{"compound": "C", "space_group": "Fd-3m", "system": "Os on C's site, charge -1, spin 1/2, about C3v symmetry, nucleus: C with 4 C at 1.50 to 1.56 Å and 1 Os at 2.49 Å, 2.49 Å from the atom with the most spin, mean of 3 alike", "method": "r²SCAN on HSE06 geometries", "remark": "in a test radical the isotropic part was over 25% off the all-electron value", "isotropic HFCC for ¹³C [MHz]": -9.67, "dipolar part of the ¹³C hyperfine interaction, (A∥ − A_iso)/2 [MHz]": -0.81}
{"compound": "4H-SiC", "system": "complex formed by vanadium incorporated on the Si sublattice and Sc incorporated on the Si sublattice, 4H polytype, charge +1, spin 1/2, on the quasi-cubic site of Si and the quasi-cubic site of Si, about C1 symmetry, nucleus: C with 4 Si at 1.88 to 1.90 Å, 2.81 Å from the atom with the most spin, the lower in isotropic coupling's size of 2 such", "method": "PBEsol on HSE06 geometries", "isotropic HFCC for ¹³C [MHz]": 6.64, "dipolar part of the ¹³C hyperfine interaction, (A∥ − A_iso)/2 [MHz]": 6.12, "Voronoi atomic spin population ρ [electrons]": 0.057}